DFT (LDA) run on Ir7NiGe4 in C2/m finished: DOS within ~0.4 eV of EF = 0.620 states/eV per atom
DFT-PBEsol run on ordered In0.5Ga0.5P0.75As0.25 in Fmm2, No. 42, Al on the Ga site (AlGa), on 1 of 8 sublattice sites finished: ΔE_sub = -0.4 eV
rev-vdW-DF2 run on W2Mo2S7Te in Pm, I substituting for Te, 1 in 4 finished: calculated widest gap in the density of states around EF = 0.634 eV, calculated electronic gap between occupied and empty levels = 0.000 eV
DFT-PBEsol run on RuNiGaAl in Pmmm, No. 47, Si on the Al site (SiAl), on 1 of 8 sublattice sites finished: DOS within ~0.4 eV of EF = 0.360 states/eV per atom
MS0 run on ordered Ba0.5Sr0.5Te (110) in P4/mmm, No. 123, t_film = 17.0 Å finished: IP = 4.5 eV
MS0 run on hafnium molybdate (HfMo2O8) in P-3m1, No. 164, two-dimensional crystal, 1L nanosheet finished: calculated bandgap energy = 3.8 eV
DFT-HSE06 run on Nb2CSb in R-3m, No. 166, neutral Nb-site vacancy (VNb), 28-atom host supercell finished: DOS within ~0.4 eV of EF = 0.439 states/eV per atom
DFT-HSE06 run on Ta2MoN3 in Pmc21, (110) surface, 8.2 Å film finished: DOS within ~0.2 eV of EF = 0.270 states/eV per atom